[r2SCAN+rVV10] one Ru atom adsorbed on 4% biaxially tensile-strained free-standing monolayer h-BN with a single B vacancy, at its adsorption site (remark: this method missed its lab check): distance from the sheet's mid-plane = 0.96 Å
[r2SCAN+rVV10] single oxygen atom on a perfect, unsupported monolayer of hexagonal BN, at its landing site: distance from the sheet's mid-plane = 1.43 Å, Bader charge of O = -0.84 e, magnetic moment in the PAW sphere of O = 0.00 μB, shortest distance from the guest O to the sheet's B = 1.47 Å, shortest distance from the guest O to the sheet's N = 1.51 Å, largest displacement of an atom of the sheet = 0.57 Å
[r2SCAN+rVV10] Na adatom on suspended graphene with a double vacancy in which 4 of the edge carbons are substituted by O, at its adsorption site (remark: this method missed its lab check): distance from the sheet's mid-plane = 1.28 Å
[r2SCAN+rVV10] one Sn atom on suspended single-layer 1H-MoS2 with two vertically aligned S vacancies, one per face, at the highest point of the minimum-energy path through the sheet (remark: the top is a crossing of two electronic states): distance from the sheet's mid-plane = 0.74 Å, Bader charge of Sn = 0.17 e, shortest Sn-Mo distance = 2.54 Å, deformation energy of the sheet = 4.83 eV
[r2SCAN+rVV10] one Ag atom on free-standing graphene with a divacancy whose 4 rim atoms are replaced by N and O in turn, where it lands (remark: this method missed its lab check): distance from the sheet's mid-plane = 1.40 Å
[r2SCAN+rVV10] one K atom on freestanding single-layer h-BN with an isolated B monovacancy, at the highest point of the minimum-energy path through the sheet: distance from the sheet's mid-plane = 0.09 Å, Bader charge of K = 0.78 e, Hirshfeld moment of K = 0.15 μB, net spin moment = 2 μB, shortest K-N distance = 2.18 Å, shortest K-B distance = 2.59 Å
[r2SCAN+rVV10] one Cr atom adsorbed on 6% biaxially tensile-strained free-standing monolayer h-BN with a single B vacancy, at the highest point of the minimum-energy path through the sheet: distance from the sheet's mid-plane = 0.00 Å, Bader charge of Cr = 1.51 e, Hirshfeld moment of Cr = 2.86 μB, net spin moment = 3 μB, shortest Cr-N distance = 1.83 Å, deformation energy of the sheet = 0.43 eV
[r2SCAN+rVV10] one Cu atom on free-standing pristine monolayer h-BN, at 6% biaxial tension, where it lands (remark: this method missed its lab check): distance from the sheet's mid-plane = 2.04 Å
[r2SCAN+rVV10] one Zr atom on free-standing nanoporous graphene with a H-terminated one-ring pore (6 C atoms removed, 6 rim atoms each bonded to one H), at the highest point of the minimum-energy path through the sheet: distance from the sheet's mid-plane = 0.81 Å, Bader charge of Zr = 1.26 e, Hirshfeld moment of Zr = 1.40 μB, net spin moment = 2 μB, shortest Zr-H distance = 2.08 Å, shortest Zr-C distance = 2.25 Å
[r2SCAN+rVV10] single Pd atom on suspended 1H-MoS2 monolayer with a 21.8° 5-7 tilt grain boundary having Mo-Mo bonds, at the highest point of the minimum-energy path through the sheet: distance from the sheet's mid-plane = 0.00 Å, Bader charge of Pd = -0.10 e, Hirshfeld moment of Pd = 0.00 μB, net spin moment = 0 μB, shortest Pd-Mo distance = 2.44 Å, shortest Pd-S distance = 2.47 Å
[r2SCAN+rVV10] one He atom on free-standing graphene with a six-atom hole (one ring), saddle-point configuration for penetration: distance from the sheet's mid-plane = 0.01 Å, lateral distance from the defect's centre = 0.00 Å, Bader charge of He = -0.02 e, shortest distance from the guest He to the sheet's C = 2.93 Å, widening of the opening (mean in-plane move of the nearest atoms away from the guest) = 0.00 Å, largest displacement of an atom of the sheet = 0.00 Å
[r2SCAN+rVV10] one Y atom on free-standing graphene with a divacancy whose 4 rim atoms are replaced by O, where it lands (remark: this method missed its lab check): distance from the sheet's mid-plane = 0.43 Å
[r2SCAN+rVV10] one Al atom on free-standing monolayer 1H-WSe2 with two Se vacancies, one in each face and as close as they can be, at the transition state for passing through: distance from the sheet's mid-plane = 1.13 Å, Bader charge of Al = 1.46 e, Hirshfeld moment of Al = 0.09 μB, net spin moment = 1 μB, shortest Al-W distance = 2.44 Å, deformation energy of the sheet = 4.02 eV
[r2SCAN+rVV10] one Cr atom on free-standing pristine monolayer 1H-MoS2, where it lands (remark: this method missed its lab check): distance from the sheet's mid-plane = 3.09 Å
[r2SCAN+rVV10] 1T-HfS2 monolayer, free-standing, with adjacent upper-face and lower-face S vacancies at minimum separation and one Sb atom, at the highest point of the minimum-energy path through the sheet: distance from the sheet's mid-plane = 0.00 Å, Bader charge of Sb = -0.49 e, shortest Sb-Hf distance = 2.63 Å, deformation energy of the sheet = 1.68 eV
[r2SCAN+rVV10] 1T-HfS2 monolayer, free-standing, with adjacent upper-face and lower-face S vacancies at minimum separation and one Cu atom, at the highest point of the minimum-energy path through the sheet: distance from the sheet's mid-plane = 0.40 Å, Bader charge of Cu = -0.48 e, shortest Cu-Hf distance = 2.51 Å, deformation energy of the sheet = 0.19 eV